transition-state theory on r²SCAN+rVV10 predicts that the reaction [C2H6N]* + HfCpCl3 → Cl* + [C2H6N]Hf(C5H5)Cl2 (HfCpCl3 = trichloro(cyclopentadienyl)hafnium) at a full inhibitor layer of bis(dimethylamino)dimethylsilane (bound by SiMe2(NMe2)2 → SiC4H12N* + C2H6N*; 1.3 per nm²) on bare W(110) (1.48 nm² cell, gas at 10 Pa) (remark: not checked against measurements; a higher saddle may lie on the way; from a constrained structure, not a true saddle; the separated products may be too high; the top may be a constrained point on the way into the layer; with estimated vibrations) has a log10 of the site-normalised net rate (s⁻¹) at 150 °C, parallel reactions not considered of -18.7, a log10 of the site-normalised net rate (s⁻¹) at 250 °C, parallel reactions not considered of -15.5 and a log10 of the site-normalised net rate (s⁻¹) at 350 °C, parallel reactions not considered of -13.3.
transition-state theory on r²SCAN+rVV10 predicts that the reaction OctPO3H2 → C8H18O3P* + H* (by O-H scission, opening one of the surface's Si-O bonds; OctPO3H2 = octylphosphonic acid) on amorphous SiO2 with 4.1 OH per nm² (2.90 nm² cell, gas at 10 Pa) (remark: this method missed its lab check on sticking probabilities; a lower path may exist; one patch of a glass that a learned potential made; the product can fall back, so it assumes a further step that takes 1 s; the slab has a lower form) has a log10 of the site-normalised net rate (s⁻¹) at 150 °C, parallel reactions not considered of 1.4, a log10 of the site-normalised net rate (s⁻¹) at 250 °C, parallel reactions not considered of 0.3, a log10 of the site-normalised net rate (s⁻¹) at 350 °C, parallel reactions not considered of -2.5 and a log10 of the site-normalised net rate (s⁻¹) at 450 °C, parallel reactions not considered of -4.6.
transition-state theory on r²SCAN+rVV10 gives the reaction N-H* + HfCp(NMe2)3 → N-Hf(C5H5)(NMe2)2* + HNMe2 (HfCp(NMe2)3 = (cyclopentadienyl)tris(dimethylamido)hafnium) at a full inhibitor layer of 2,2,6,6-tetramethyl-3,5-heptanedione (enol) (bound by Hthd + NH2* → C11H19O2* + NH3; 1.7 per nm²) on a-Si$_{3}$N$_{4}$ with an areal density of 4.3 per nm² for NH$_{2}$ and 4.3 per nm² for NH (1.16 nm² cell, gas at 10 Pa) (remark: not checked against measurements; from a constrained structure, not a true saddle; its edge-sharing tetrahedra may be unusually reactive; one patch of a glass that a learned potential made; the final products' energy is unknown; the slab has a lower form; with estimated vibrations) a log10 of the site-normalised net rate (s⁻¹) at 150 °C, parallel reactions not considered of -81.9, a log10 of the site-normalised net rate (s⁻¹) at 250 °C, parallel reactions not considered of -67.1 and a log10 of the site-normalised net rate (s⁻¹) at 350 °C, parallel reactions not considered of -57.0.
transition-state theory on r²SCAN+rVV10 gives the reaction MoCl5 → MoCl4* + Cl* at a full inhibitor layer of butanethiol (bound by BuSH → C4H9S* + H*; 0.8 per nm²) on clean, unfunctionalized surface of amorphous HfO$_{2}$ (1.19 nm² cell, gas at 10 Pa) (remark: not checked against measurements; from a constrained structure, not a true saddle; its electronic state is in doubt; one patch of a glass that a learned potential made; the product can fall back, so it assumes a further step that takes 1 s; with estimated vibrations) a log10 of the site-normalised net rate (s⁻¹) at 250 °C, parallel reactions not considered of 3.1, a log10 of the site-normalised net rate (s⁻¹) at 400 °C, parallel reactions not considered of 2.4 and a log10 of the site-normalised net rate (s⁻¹) at 550 °C, parallel reactions not considered of 2.0.
transition-state theory on HSE06-D3(BJ)//r²SCAN+rVV10 predicts that the reaction O-H* + Hf(NEtMe)4 → O-Hf(NEtMe)3* + HNEtMe (Hf(NEtMe)4 = tetrakis(ethylmethylamido)hafnium) on amorphous Al$_{2}$O$_{3}$ with 7.2 OH/nm² (2.22 nm² cell, gas at 10 Pa) (remark: r2SCAN+rVV10 missed its lab check on sticking probabilities; an upper limit; includes a surface proton's move; no saddle was found; one patch of a glass that a learned potential made; the slab has a lower form; with estimated vibrations) has a log10 of the site-normalised net rate (s⁻¹) at 150 °C, parallel reactions not considered of 4.1, a log10 of the site-normalised net rate (s⁻¹) at 250 °C, parallel reactions not considered of 4.1, a log10 of the site-normalised net rate (s⁻¹) at 350 °C, parallel reactions not considered of 4.0 and a log10 of the site-normalised net rate (s⁻¹) at 450 °C, parallel reactions not considered of 4.0.
transition-state theory on r²SCAN+rVV10 gives the reaction [C6H17N2Si]* + CoCp(CO)2 → [C6H17N2Si]Co(C5H5)(CO)* + CO (CoCp(CO)2 = dicarbonyl(cyclopentadienyl)cobalt) at a full inhibitor layer of bis(dimethylamino)dimethylsilane (bound by SiMe2(NMe2)2 → SiC6H17N2* + ½ H2; 1.9 per nm²) on clean (0001) surface of ruthenium (1.57 nm² cell, gas at 10 Pa) (remark: not checked against measurements; its electronic state is in doubt; with estimated vibrations) a log10 of the site-normalised net rate (s⁻¹) at 150 °C, parallel reactions not considered of -17.8, a log10 of the site-normalised net rate (s⁻¹) at 250 °C, parallel reactions not considered of -14.7 and a log10 of the site-normalised net rate (s⁻¹) at 350 °C, parallel reactions not considered of -12.6.